r2SCAN run on SrIrCu [#74] finished: elastic shear modulus = 40.3 GPa, elastic modulus = 107 GPa, Poisson's ratio = 0.33, density ρ = 10.2 g/cm^3, bulk modulus = 102 GPa, elastic anisotropy (universal index) = 0.51
r2SCAN run on TbMn₆Sn₆ [#191] finished: energy width ΔE of the hyperbolic window = 0.00 eV, mean imaginary part of the interband dielectric function from 800 to 2500 nm = 42
r2SCAN+rVV10 run on C18H10ClN3O3 [P-1] finished: electron effective mass at 13° from the a axis = 3.3 mₑ, electron effective mass at 20° from the b axis = 11 mₑ
r2SCAN run on Sc₂InAl [#139] finished: magnitude of the In quadrupole coupling constant = 210 MHz, highest NQR transition frequency for In = 35.0 MHz, principal EFG component Vzz at the Al site = -2.78 ×10²¹ V/m², Al quadrupolar asymmetry parameter ηQ = 0.00, magnitude of the Al quadrupole coupling constant = 9.84 MHz, highest NQR transition frequency for Al = 2.95 MHz
r2SCAN run on Hf₄GePN₂ [#187] finished: theoretical E_gap = 0.0 eV
r2SCAN run on NaCdZnF₆ [#102] finished: cell volume per atom = 13 Å3/atom
r2SCAN run on La₂Ni₂Ga [#15] finished: number of 5d electrons per lanthanum atom in filled states = 2.3, occupied La 5d band center relative to the Fermi level = -2.21 eV, number of 4f electrons per lanthanum atom in filled states = 0.2, occupied La 4f band center relative to the Fermi level = -1.57 eV, number of 3d electrons per nickel atom in filled states = 8.8, occupied Ni 3d band center relative to the Fermi level = -1.91 eV
r2SCAN run on SrCaCuAs₂ [#36] finished: Fermi-level density of states = 0.56 per eV per atom
r2SCAN run on Nb₆CoAl₂ [#189] finished: C11 = 281 GPa, C12 = 107 GPa, C13 = 141 GPa, C33 = 252 GPa, C44 = 81.3 GPa
r2SCAN run on Sc5Rh4Ag [P4/mmm] finished: imaginary part of the interband dielectric function at 0.5 eV = 90, imaginary part of the interband dielectric function at 0.75 eV = 53, imaginary part of the interband dielectric function at 1 eV = 34, imaginary part of the interband dielectric function at 1.25 eV = 24, imaginary part of the interband dielectric function at 1.5 eV = 16, imaginary part of the interband dielectric function at 2 eV = 8.4
r2SCAN run on YAu₅ [#189] finished: free-carrier plasma energy without interband screening = 5.70 eV, lowest principal unscreened plasma frequency = 5.16 eV, energy of the lowest plasmon mode = 10.26 eV, quasi-static Q_LSPR (−ε1/ε2) at 633 nm = 0.36, solar absorptance of an opaque sample = 37 %, visible light transmission (VLT) through a 10 nm film = 36 %
r2SCAN run on Pd₂CuAl [#225] finished: number of 4d electrons per palladium atom in filled states = 9.4, occupied Pd 4d band center relative to the Fermi level = -3.67 eV, number of 3d electrons per copper atom in filled states = 9.8, occupied Cu 3d band center relative to the Fermi level = -2.63 eV, number of 3p electrons per aluminum atom in filled states = 2.2, occupied Al 3p band center relative to the Fermi level = -4.03 eV
r2SCAN run on HfTaGa [Ima2] finished: reflectivity at 450 nm = 51 %, reflectivity at 550 nm = 48 %, reflectivity at 633 nm = 51 %, reflectivity at 650 nm = 51 %
r2SCAN run on RhPd₁₄Sb [#38] finished: Rh magnetic moment = 0.86 μB
r2SCAN run on PtPb [#194] finished: product of resistivity and electron mean free path along the least favourable axis = 15.6 ×10⁻¹⁶ Ω m²
r2SCAN run on Y5Fe2S2 [Cmcm] finished: 4d-projected local density of states at the Fermi level per eV per yttrium atom = 0.58, 3d-projected local density of states at the Fermi level per eV per iron atom = 0.64, 3p-projected local density of states at the Fermi level per eV per sulfur atom = 0.070